{"compound": "formation of Nb(SiH2Br)Br4 from NbBr5 and SiH2 via gas-phase insertion", "method": "PBE0-D3(BJ)//ωB97X-D3(BJ)", "remark": "the same calculation in ωB97M-V missed its lab check on transition metals' reaction enthalpies; the bond is only partly broken in the product", "reaction enthalpy ΔH_r (298 K) [kJ/mol]": -249.4}
{"compound": "gas-phase silylation CoCp(CO)2 + SiH4 → Co(SiH3)(CO)2 + CpH", "method": "r²SCAN-D4//ωB97X-D3(BJ)", "remark": "not checked against measurements; a ground state's spin is unsure", "reaction enthalpy ΔH_r (298 K) [kJ/mol]": 234.4}
{"compound": "gas-phase reaction Hf(CH3O)(MeCp)2(CH3) + cyclo[NHSiH2NHSiH2] → Hf(cyclo[NSiH2NHSiH2])(CH3O)(MeCp)(CH3) + MeCpH", "system": "second reactant: a molecular model of a silazane ring of two Si; surface modeled: silicon nitride; MeCpH: 1-methylcyclopentadiene", "method": "PW6B95-D3(BJ)//ωB97X-D3(BJ)", "remark": "not checked against measurements; a structure keeps a stray imaginary mode", "reaction enthalpy ΔH_r (298 K) [kJ/mol]": 47.6}
{"compound": "gas-phase reaction CoCp(CO)2 + SiCl(OSiH3)3 → CoCl(CO)2 + Si(OSiH3)3(cyclo[CHCHCHCHCH])", "system": "second reactant: a molecular model of a chloride; surface modeled: silica", "method": "PW6B95-D3(BJ)//ωB97X-D3(BJ)", "remark": "not checked against measurements", "reaction enthalpy ΔH_r (298 K) [kJ/mol]": 104.8}
{"compound": "the gas-phase reaction Hf(CH3O)(MeCp)2(CH3) + cyclo[NHSiH2NHSiH2] → Hf(cyclo[NSiH2NHSiH2])(MeCp)2(CH3) + CH3OH", "system": "second reactant: a molecular model of a silazane ring of two Si; surface modeled: silicon nitride", "method": "r²SCAN-D4//ωB97X-D3(BJ)", "remark": "not checked against measurements; a structure keeps a stray imaginary mode", "reaction enthalpy ΔH_r (298 K) [kJ/mol]": 38.9}
{"compound": "gas-phase abstraction Ni(dmap)2 + OH → Ni(CH3N(CH3)CH2CH(CH2)O)(dmap) + H2O", "system": "dmap: 1-dimethylamino-2-propoxide", "method": "r²SCAN-D4//ωB97X-D3(BJ)", "remark": "the same calculation in ωB97M-V missed its lab check on transition metals' reaction enthalpies", "reaction enthalpy ΔH_r (298 K) [kJ/mol]": -71.2}
{"compound": "gas-phase reaction C6H6 → cyclo[CCHCHCHCHCH] + H", "method": "ωB97M(2)//PBE0-D3(BJ)", "heat of reaction, ΔH, at 298 K [kJ/mol]": 474.9}
{"compound": "RhCl3 + H2 → RhH2Cl3 (gas phase, oxidative addition)", "method": "PBE0-D3(BJ)//ωB97X-D3(BJ)", "remark": "the same calculation in ωB97M-V missed its lab check on transition metals' reaction enthalpies; a ground state's spin is unsure; a species has a lower, rearranged form; the bond is only partly broken in the product", "reaction enthalpy ΔH_r (298 K) [kJ/mol]": -14.2}
{"compound": "gas-phase reaction ScMe3 + NH3 → ScMe2(NH2) + CH4", "method": "ωB97M(2)//PBE0-D3(BJ)", "remark": "not checked against measurements", "ΔrH(298 K) [kJ/mol]": -131.5}
{"compound": "gas-phase reaction WO2Cl → WO2 + Cl", "method": "PBE0-D3(BJ)", "heat of reaction, ΔH, at 298 K [kJ/mol]": 474.3, "ΔrS at 298 K, 1 bar [J/(mol K)]": 110}
{"compound": "gas-phase reaction RhCl(CO)2 → RhCl(CO) + CO", "method": "CCSD(T)//PBE0-D3(BJ)", "remark": "not checked against measurements; spin-orbit coupling is treated only roughly", "heat of reaction, ΔH, at 298 K [kJ/mol]": 195.4}
{"compound": "gas-phase reaction Al(N(CH3)2)2(dmap) → Al(CH3N(CH2)CH2CH(CH3)O)(N(CH3)2) + HN(CH3)2", "system": "dmap: 1-dimethylamino-2-propoxide", "method": "rev-vdW-DF2//PBE0-D3(BJ)", "remark": "not checked against measurements", "heat of reaction, ΔH, at 298 K [kJ/mol]": 180.1}